{"compound": "Hf3Si3N8", "space_group": "P-6, no. 174", "system": "lattice parameters set to Ge3Si3N8 values", "method": "PBEsol", "mean nearest-neighbor separation [angstrom]": 1.784, "average of the 4 shortest interatomic distances from the Hf site [angstrom]": 2.017}
{"compound": "W3MoSe6Te2", "space_group": "Pmm2, no. 25", "system": "uniaxially strained by +2% along [001], zero transverse strain", "method": "PBE+D3(BJ)", "mean nearest-neighbor separation [angstrom]": 2.571, "shortest center-to-vertex distance in the W coordination polyhedron [angstrom]": 2.540, "largest W–ligand distance in the first coordination shell [angstrom]": 2.728}